tetragonal Mg1 O6 Sn5 (space group P4mm), +2% equibiaxial strain in (001) | rev-vdW-DF2 | volume: 18.2 Å³ per atom
rhombohedral Ag3 Br8 Cu1 (space group R-3m) | PBEsol+DMFT | largest lasting moment of a d shell in the paramagnet: 0.004 μB | largest instantaneous moment of a d shell: 0.211 μB | mass enhancement of the quasiparticles: 1.000
C40 niobium disilicide | r²SCAN | formation energy: -0.54 eV per atom; vs experimental value: formation enthalpy = -138.1 kJ/mol (hexagonal, 298 K)
rhombohedral Al5 In2 P3 Sb4 (space group R3m) | PET-OMat-S (machine-learned potential) | volume: 27.6 Å³ per atom
rhombohedral Co2 O6 Pd1 Rh1 (space group R3), R3-ordered, unlike-pair fraction 50% | r²SCAN | magnetic moment: 0.20 μB per atom
LiLa2CuO2S2 (space group P-4m2) | r²SCAN | formation energy: -2.56 eV per atom
rhombohedral Al6 In1 P7 (space group R3m), ε_[11-20] = +2%, uniaxial | GFN1-xTB (tight binding) | volume: 22.4 Å³ per atom
trigonal Bi2 La1 Mg1 Ni2 (space group P-3m1) | r²SCAN | formation energy: -0.43 eV per atom
C7H10O5 (space group P21) | rVV10 | calculated band gap: 4.28 eV
HfTi2Si3 (space group P-1) | LDA (remark: doubtful: it includes the strain energy of another functional's geometry) | energy relative to the C2 order: -2.394 meV/atom
La2WO6 (space group Pmn21), -0.75% biaxial strain in the (001) plane | r²SCAN | electron effective mass: 1.50 electron masses
cubic Nb1 Ni7 (space group Fm-3m) | MACE-MPA-0 (machine-learned potential) | formation energy: -0.06 eV per atom